Computed values

Q: What does r2SCAN+rVV10//rev-vdW-DF2 give for CH3CHCH2 on the (111) surface of molybdenum (remark: the same calculation in rev-vdW-DF2 missed its lab check on binding energies)?
A: The Gibbs free energy change on adsorption (harmonic) at 200 °C and 10 Pa is -0.51 eV, the Gibbs free energy change on adsorption (harmonic) at 300 °C and 10 Pa is -0.24 eV and the Gibbs free energy change on adsorption (harmonic) at 400 °C and 10 Pa is 0.02 eV.